DFT results

ordered Hf₀.₅Zr₀.₅O₂ (space group #115) by PBEsol → volume 11 Å³ per atom
TiAsCl (space group P3m1), +3% biaxial strain in the (0001) plane, other dimensions held by HSE06 → theoretical band gap 1.6 eV